Calculated properties

| compound | symmetry | system | functional | remark | ΔE$_{sub}$ [eV] |
|---|---|---|---|---|---|
| ScAlO3 perovskite | Pnma | Hf substituting for Sc, 1 in 8 | PET-OMat-S (machine-learned potential) | - | 0.40 |
| Si3 Sn1 | #160 | germanium atom occupying a silicon lattice site (Ge$_{Si}$) (next to 3 Si and 1 Sn), 1 out of 21 | GGA-PBEsol | - | -0.13 |
| Cl1 N1 Zr1 | #166 | oxygen atom occupying a chlorine lattice site (O$_{Cl}$), 1 out of 8 | MACE-MPA-0+D3(BJ) (machine-learned potential) | - | -0.47 |
| Cd2 Mg1 S2 Se1 | #8 | chlorine atom occupying a sulfur lattice site (Cl$_{S}$) (next to 3 Cd and 1 Mg), at a (11$\bar{2}$0) biaxial strain of -2.4% (ordered structure's axes), site fraction 1/8 | GGA-PBE | doubtful: it includes the strain energy of another functional's geometry | 0.72 |
| α-Ga$_4$GeO$_8$ | #12 | aluminum atom occupying a gallium lattice site (Al$_{Ga}$) (6-fold site), 1 out of 8 | PET-OMAD-S (machine-learned potential) | - | -2.91 |
| 1T-HfS$_2$ | - | titanium atom occupying a hafnium lattice site (Ti$_{Hf}$), 1 out of 9 | optB88-vdW | - | 1.08 |
| ScSbTe3 | - | Zn substituting for Sc in a sheet, 1 in 4 | GGA-PBEsol | - | 2.91 |
| S2 Sc1 Tl1 | #194 | tin atom occupying a scandium lattice site (Sn$_{Sc}$), 1-in-8 doping, with +1% equibiaxial strain parallel to (0001) | LDA | doubtful: it includes the strain energy of another functional's geometry | 4.50 |
| Nb1 P2 Ta1 | #44 | tungsten atom occupying a tantalum lattice site (W$_{Ta}$), 1 out of 9 | r²SCAN | doubtful: it includes the strain energy of another functional's geometry | 1.08 |
| TaMoN2 | P-3m1 | W substituting for Mo, 1 in 9 | SevenNet-0 (machine-learned potential) | - | 0.31 |
| PtAsCu6 | Fm-3m | Hg substituting for Pt, 1 in 4 | r²SCAN | doubtful | 1.52 |
| Cd1 Hg1 S1 Te1 | #115 | arsenic atom occupying a sulfur lattice site (As$_{S}$), 1 out of 8 | r²SCAN | - | 1.46 |